{"compound": "rhombohedral YOF", "space_group": "R-3m", "system": "Li on Y's site", "method": "DD-RSH-CAM", "remark": "this charge state isn't settled", "closest lithium–fluorine distance, charge state +1 [angstrom]": 1.95, "displacement of Li from the lattice site in charge state +1 [angstrom]": 0.84, "closest lithium–oxygen distance, charge state 0 [angstrom]": 1.94, "displacement of Li from the lattice site in charge state 0 [angstrom]": 0.48, "closest lithium–oxygen distance, charge state -2 [angstrom]": 1.98, "displacement of Li from the lattice site in charge state -2 [angstrom]": 0.42}